DFT results

Calculations on orthorhombic NiSr2F6 (Pbca) with r²SCAN+U+rVV10 yield a bulk modulus B of 62 GPa. Calculations on tetragonal In4Ba5Se3 (I4/mmm) with DFT-r2SCAN yield a bulk modulus B of 34 GPa. With DFT-r2SCAN, we obtain for Ca4Tc5O20 (C2/c) a bulk modulus B of 61 GPa. Calculations on La2Cu2O5 (Pbam) with r²SCAN+U yield a bulk modulus B of 133 GPa.